Computed values

Boltzmann equation in the hybrid HSE06 run on Cr2SiO5 (P-1, triclinic), temperature: 600 finished: average phonon linewidth-to-frequency ratio at 600 K from the Boltzmann transport equation with HSE06 = 1.47 %, relative coherence contribution to the lattice thermal conductivity at 600 K (BTE, HSE06) = 5.33 %